Simulation summary

| crystal | space group | functional | ħω_p,a [eV] | plasma frequency along the b axis [eV] | unscreened plasma frequency along c [eV] | largest principal value of the plasma frequency tensor [eV] |
|---|---|---|---|---|---|---|
| niobium disulfide (NbS2) | C2/m | r2SCAN+rVV10 | 1.67 | 4.18 | 1.85 | 4.18 |